First-principles data

compound & symmetry & functional & N(E) within ~0.4 eV of EF [states/eV per atom] \\
\hline
Nb₉Mo₇ & Pm3̄m & PBEsol & 0.743 \\